First-principles data

We ran r2SCAN+rVV10 on an atomically thin sheet of NiV2F12 in P-1 (1 monolayer) and found that its electron affinity is 6.93 eV. We ran optB86b-vdW on the KBr3 (110) surface in P-1 (10.9-Å-thick slab) and found that its electron affinity is 4.64 eV. We ran HISS on the (100) surface of MgCd4Se5 in I-4 (4.8 Å film) and found that its electron affinity is 4.06 eV. We ran PBEsol on the HgZn4Te5 (010) surface in Imm2 (10.9-Å-thick slab) and found that its electron affinity is 3.80 eV. When the SrRhO6I (11-20) surface in P312 (5.2-Å-thick slab) is calculated with BEEF-vdW, the electron affinity is 4.91 eV. When the (100) surface of Ca4BiTe2Br in I4/mmm (6.3 Å film) is calculated with r²SCAN, the electron affinity is 2.58 eV. When an atomically thin sheet of Pd2Se3 in Cmcm (2L) is calculated with HSEsol, the electron affinity is 4.36 eV. We ran LDA on a sheet of CaCdI4 in C2/m (1 layer) and found that its electron affinity is 4.23 eV. We ran rev-vdW-DF2 on the Sc2InAlN4 (110) surface in P4mm (11.1-Å-thick slab) and found that its electron affinity is 3.41 eV. We ran LDA on the InSbO3 (11-20) surface in R3m (11.9-Å-thick slab) (remark: doubtful: the cells may differ in a second way, such as a distortion that only some of them made, so their differences needn't come from the stated change) and found that its electron affinity is 4.39 eV. We ran TPSS on the layered perovskite Sr2TiO4 (001) surface (12.5-Å-thick slab) and found that its electron affinity is 1.87 eV. When an atomically thin sheet of ZrTi2Se6 in C2/m (2L) is calculated with HSE06+D3(BJ) (remark: doubtful), the electron affinity is 5.25 eV.